{"formula": "ordered Ga₀.₅Al₁.₅O₃", "sg": "Cm", "xc": "GGA-PBE", "formation energy per atom [eV per atom]": -2.68}
{"formula": "CaZrS₃", "sg": "Pnma", "case": "Se incorporated on the S sublattice (SeS) (next to 2 Zr), 1 in 24", "xc": "DFT-LDA", "remark": "doubtful: it includes the strain energy of another functional's geometry", "substitutional energy [eV]": 0.68}
{"formula": "hcp Ni", "sg": "P6₃/mmc", "case": "(0001) facet, 8.0 Å film", "xc": "CHGNet 0.3.0 (machine-learned potential)", "E_surf [J/m^2]": 1.72, "experiment": "Ni (Fm-3m): mean surface energy 2.28 J/m² (crystal-vapor)"}
{"formula": "ordered Zr₀.₅Ti₀.₅O₂", "sg": "C2/m", "xc": "GGA-PBEsol", "lattice constant a [Å]": 12.64, "b-axis length [Å]": 3.853, "lattice parameter c [Å]": 6.783, "density ρ [g/cc]": 4.256, "average nearest-neighbor distance [Å]": 1.908, "β (conventional cell) [°]": 106.4, "experiment": "Zr0.5Ti0.5O2 (orthorhombic, Pbcn): density 5.15 g/cm³ (theoretical density from unit cell)"}
{"formula": "Pb5S3SeTe", "sg": "R3m", "case": "(11-20) surface, 4.3 Å film", "xc": "DFT-LDA", "remark": "doubtful: it includes the strain energy of another functional's geometry", "E_surf [J/m^2]": 0.34}
{"formula": "rock-salt SnTe", "sg": "Fm3̄m", "case": "(001) facet, 16.0 Å film", "xc": "GGA-PBE", "ionization potential (IP) [eV]": 4.17}
{"formula": "TiNbCu₂", "sg": "P2/m", "case": "(100) facet, 9.6 Å film", "xc": "r²SCAN", "vacuum work function [eV]": 3.77}
{"formula": "HfPtS₂Te₂", "sg": "Pm", "xc": "GGA-PBEsol", "calculated VBM–CBM gap [eV]": 0.00}
{"formula": "TiIrO₄", "sg": "P2₁/c", "case": "(010) facet, 4.8 Å film", "xc": "GGA-PBEsol", "average DOS within approximately ±0.2 eV of the Fermi level [states/eV per atom]": 0.656}
{"formula": "calcite-type NiCO₃", "case": "Cu incorporated on the Ni sublattice (CuNi), 1 in 8", "xc": "GGA-PBEsol", "calculated largest eigenvalue gap in the neighborhood of the Fermi level [eV]": 0.874, "calculated E_gap (HOMO-LUMO) [eV]": 0.000}
{"formula": "AlBNP", "sg": "P3m1", "case": "(112̄0) facet, 4.8 Å film", "xc": "GGA-PBE", "average nearest-neighbor distance [Å]": 1.689, "z_max − z_min of the slab's atomic positions [Å]": 3.619, "minimum distance between any two atoms [Å]": 1.412}
{"formula": "Hf4Se7Te", "sg": "Pm", "xc": "SevenNet-0+D3(BJ) (machine-learned potential)", "formation energy per atom [eV per atom]": -1.30}